Simulation summary

## amorphous-phase GeSe, reaction Ge-Se + H2O → Ge-OH + H-Se of one molecule with one Ge-Se bond, averaged over 2 representative bonds
r2SCAN on r2SCAN+rVV10 geometries results
remark: barely checked against measurements; a learned potential made the glass; probably about 0.2 eV too low, to judge by coupled cluster on molecules; many such bonds gave no path
transition-state energy (relative to the free gas and the empty glass): 1.70 eV

## organosilicate glass (SiCOH) with CH2 as a quarter of its bridges (modelled as Si32C16O48H32), reaction Si-C + CH3OH → Si-OCH3 + H-C of one molecule with one Si-C bond, at one 1.86 Å bond picked as typical, with the attacked Si bonded to 2 O and 2 C, and the leaving C to 2 H and 2 Si at angles of 108°, 110° and 118° to the bond
PBE0-D3(BJ) on r2SCAN+rVV10 geometries results
remark: barely checked against measurements; the glass is a bond-switching model; probably about 0.2 eV too low, to judge by coupled cluster on molecules
transition-state energy (relative to the free gas and the empty glass): 1.87 eV
activation barrier (from the molecule's lowest state beside the bond): 2.50 eV

## hydrogenated amorphous carbon (a-C:H) with 36% H (modelled as C96H54), reaction C-C + HBr → C-Br + H-C of one molecule with one C-C bond, at one 1.58 Å bond picked for a low transition state, with the attacked C bonded to 4 C, and the leaving C to 1 H and 2 C at angles of 110° and 125° to the bond
rev-vdW-DF2 on r2SCAN+rVV10 geometries results
remark: barely checked against measurements; the glass is a bond-switching model; probably about 0.2 eV too low, to judge by coupled cluster on molecules; a higher saddle may lie on the way
transition-state energy (relative to the free gas and the empty glass): 0.31 eV

## amorphous-phase Zn2SiO4, reaction Si-O + H2 → Si-H + H-O of one molecule with one Si-O bond, at a single typical bond 1.68 Å long, where the attacked silicon has 4 Si–O bonds and the leaving oxygen has 1 O–Si and 3 O–Zn bonds, the reacting one at 87°, 108° and 108° to the others
PBE0-D3(BJ) on r2SCAN+rVV10 geometries results
remark: barely checked against measurements; a learned potential made the glass; other bonds change too; probably about 0.2 eV too low, to judge by coupled cluster on molecules; the search is unsure in glasses with a metal; reducing the cations instead may be far more favourable; the highest of 2 saddles
transition-state energy (relative to the free gas and the empty glass): 2.32 eV
activation barrier (from the molecule's lowest state beside the bond): 2.29 eV

## fluorinated (111) surface of cubic bixbyite In2O3, 3.4 F atoms/nm², ligand transfer F* + AlCl(CH3)2 → Cl* + AlF(CH3)2, which hands Cl to a top In atom (originally bonded to 3 O and 3 F), cell area 1.78 nm²
r2SCAN+rVV10 results
remark: this method missed its lab check on barriers; a higher saddle may lie on the way; a lower path may exist; the saddle may be that of another motion
transition-state energy (relative to the separated reactants): -1.05 eV
reverse barrier (from the adsorbed products): 1.83 eV

## amorphous-phase HfSiO4, reaction Hf-O + CH3OH → Hf-OCH3 + H-O of one molecule with one Hf-O bond, at one Hf–O–Hf linkage of 149°, 1.87 Å breaking bond selected for a low-energy final state, target Hf bonded to 6 O, leaving O to 2 Hf
rev-vdW-DF2 on r2SCAN+rVV10 geometries results
remark: barely checked against measurements; a learned potential made the glass; other bonds change too; probably about 0.2 eV too low, to judge by coupled cluster on molecules; the search is unsure in glasses with a metal; the attacked bond doesn't fully break
transition-state energy (relative to the free gas and the empty glass): 0.06 eV
activation barrier (from the molecule's lowest state beside the bond): 0.30 eV

## amorphous-phase As2Se3, reaction As-Se + NH3 → As-NH2 + H-Se of one molecule with one As-Se bond, minimum from a search over such bonds
rev-vdW-DF2 on r2SCAN+rVV10 geometries results
remark: barely checked against measurements; a learned potential made the glass; probably about 0.2 eV too low, to judge by coupled cluster on molecules
transition-state energy (relative to the free gas and the empty glass): 0.82 eV

## H-containing amorphous SiBCN (8 at.% H, simulated as Si28B24N54C8H10), reaction Si-C + CH3OH → Si-OCH3 + H-C of one molecule with one Si-C bond, at one 1.93 Å Si–C linkage selected for a low-energy saddle point, target Si bonded to 3 N and 1 C, leaving C to 2 B and 2 Si, with Si–C–X angles of 95°, 112° and 129°
r2SCAN+rVV10 results
remark: barely checked against measurements; the glass is a bond-switching model; this glass's gap and easiest reactions may be those of defects; probably about 0.2 eV too low, to judge by coupled cluster on molecules
transition-state energy (relative to the free gas and the empty glass): 0.84 eV
activation barrier (from the molecule's lowest state beside the bond): 1.20 eV